one Si atom on free-standing monovacancy (V_C) graphene
functional: r2SCAN+rVV10
remark: barely checked against measurements
energy relative to an adatom on the pristine sheet (at its deepest site): -8.11 eV